Simulation summary

As vacancy near the HfO₂/Ga-terminated GaAs(001) interface, 1.8 Å into the GaAs from interface 1, the upper cation-terminated (001) face of GaAs against HfO2, at a site bonded to 4 Ga by hybrid DFT (HSE06) (remark: one site in one model; this method missed its lab check) -> a_iso (69Ga, atom with the most spin, q = -2) 1823.7 MHz
an O vacancy near the interface of amorphous SiO2 on β-Ga2O3(-201), 2.9 Å into the β-Ga2O3 from interface 1, at a site bonded to 4 Ga by hybrid DFT (HSE06) (remark: one site in one model; this method missed its lab check) -> a_iso (69Ga, atom with the most spin, q = +1) 2059.2 MHz
N vacancy with added H and F near the interface of Al2O3 on GaN(0001), 1.5 Å into the GaN from interface 1, the Ga face, (0001), of GaN against Al2O3 by hybrid DFT (HSE06) (remark: one site in one model; this method missed its lab check) -> a_iso (69Ga, atom with the most spin, q = -2) 1327.7 MHz
N vacancy near the SiO₂/GaN interface, polar faces of GaN, 0.7 Å into the GaN from interface 2, the N face, (000-1), of GaN against SiO2, at a site bonded to 3 Ga + 1 Si by hybrid DFT (HSE06) (remark: one site in one model; the defect moves or rebonds away from this site; this method missed its lab check) -> a_iso (69Ga, atom with the most spin, q = +2) 1356.0 MHz